Calculated properties

Q: What does HSE06 on r2SCAN geometries give for an O atom (bonded to 1 In, 1 Ga and 1 Zn; 3.17 Å from the defect) at an O vacancy holding two H (charge 0; as two H on metals; the missing O was bonded to 2 In, 1 Ga and 1 Zn; nearest metals In at 2.0 Å, Ga at 2.3 Å, In at 2.5 Å, Zn at 2.5 Å and Zn at 3.4 Å) in InGaZnO4 (amorphous, low density, 4.75 g/cm³) (remark: such values missed their lab check; a learned potential made the glass)?
A: The ¹⁷O C_Q is 6.43 MHz.